Calculated properties

When Pnma LaLuO3(100) on Fm-3m VN(100) is calculated with r²SCAN+rVV10 (remark: an idealized interface; this method failed its lab check), the frozen-ion inverse interfacial capacitance is 0.6 m²/F and the excess equivalent oxide thickness Δteq at fixed ionic positions is 0.2 Å.

When the BN(0001) [P6₃/mmc]/NiSi₂(111) [Fm3̄m] interface is calculated with r²SCAN+rVV10 (remark: an idealized interface; this method failed its lab check), the frozen-ion inverse interfacial capacitance is 4.2 m²/F and the excess equivalent oxide thickness Δteq at fixed ionic positions is 1.5 Å.